Simulation summary

1. cubic magnesium oxide in Fm-3m, Sc atom occupying a Mg lattice site adjacent to a Ti atom occupying a Mg lattice site, charge 0, spin 3/2, about C2v symmetry, nucleus: Ti with 6 O at 2.17 to 2.23 Å, part of the defect and with the most spin: DFT-HSE06 (remark: transition-metal guests' couplings missed their lab check; the orbital term is left out, and may be large) A<sub>dip</sub>(⁴⁷Ti) (A∥ = A<sub>iso</sub> + 2A_dip) -1.75 MHz
2. ferroelectric orthorhombic hafnium oxide, Sc atom occupying a Hf lattice site adjacent to a Ti atom occupying a Hf lattice site, charge 0, spin 1/2, about C1 symmetry, nucleus: Ti with 7 O at 1.98 to 2.28 Å, part of the defect, 2.03 Å from the atom with the most spin: DD-PBE0 on HSE06 geometries (remark: transition-metal guests' couplings missed their lab check; a lower, rearranged state exists; the electron may be partly the host's own; the orbital term is left out, and may be large) A<sub>dip</sub>(⁴⁷Ti) (A∥ = A<sub>iso</sub> + 2A_dip) -0.21 MHz